First-principles data

Task: estimate the ωB97M-V//ωB97X-D3(BJ) result for gaseous Y(NH2)(OEt) (name: amido(ethoxo)yttrium) (remark: not checked against measurements).
Answer: adiabatic ionisation energy 5.36 eV

Task: estimate the B2GP-PLYP-D3(BJ)//ωB97X-D3(BJ) result for gaseous SbH2(NEt2) (name: (diethylamido)dihydridoantimony) (remark: not checked against measurements; the ion is at best metastable).
Answer: adiabatic ionisation energy 7.36 eV, adiabatic electron affinity (AEA) -0.28 eV and anion vertical electron detachment energy (VEDE) 0.98 eV